DFT results

crystal; method; remark; thermodynamic threshold energy at 0 K [eV]
process YBr2(NH2)(g) + e⁻ → YBr(NH2)(g) + Br⁺(g) + 2e⁻; ωB97M-V//ωB97X-D3(BJ); not checked against measurements; 16.46
dissociative electron ionisation of an isolated SiFClI molecule into SiClI⁺, atomic fluorine and 2 outgoing electrons; PBE0-D3(BJ)//ωB97X-D3(BJ); not checked against measurements; 13.63